First-principles data

[r2SCAN on HSE06 geometries] cubic C in Fd-3m, no. 227, Os on a lattice site, charge -1, spin 1/2, about C3v symmetry, nucleus: C with 4 C at 1.52 to 1.55 Å, 4.03 Å from the atom with the most spin, mean of 3 alike (remark: in a test radical the isotropic part was over 25% off the all-electron value): ¹³C isotropic hyperfine parameter a_iso = 23.5 MHz, axial component b of the carbon-13 hyperfine tensor (A∥ = a + 2b) = 1.32 MHz
[DD-PBE0 on HSE06 geometries] 4H-SiC, pair made of Si on the C site and O at an interstitial site, 4H polytype, charge -1, spin 1/2, on the hexagonal site of C, about Cs symmetry, nucleus: C with 4 Si at 1.86 to 1.91 Å, 4.25 Å from the atom with the most spin (remark: this charge is never the stable one): ¹³C isotropic hyperfine parameter a_iso = 18.1 MHz, axial component b of the carbon-13 hyperfine tensor (A∥ = a + 2b) = 1.69 MHz, Voronoi atomic spin population ρ = 0.018 electrons